Ru₂B (space group Pnnm) | HSE06 | net magnetization 0.32 μ_B/atom
Cu₃HfTa₃O₁₁ (space group Cc) | r²SCAN+U | net magnetization 0.00 μ_B/atom
CuAu-I Ga₀.₅Al₀.₅As | r²SCAN+rVV10 | net magnetization 0.00 μ_B/atom
YTh₃C₄ (space group Cmmm) | PBEsol | net magnetization 0.00 μ_B/atom